Si on Hf's site next to Ti on Hf's site in HfSiO4 (I41/amd) (charge +1, spin 1/2, about C1 symmetry, nucleus: Hf with 8 O at 2.07 to 2.48 Å, 2.16 Å from the atom with the most spin) was studied in HSE06, where its integrated spin magnetization in the atom's Voronoi volume equals -0.011 electrons, its p-orbital spin population in the atom's PAW sphere equals -0.001 electrons and its d-orbital spin population in the atom's PAW sphere equals -0.011 electrons.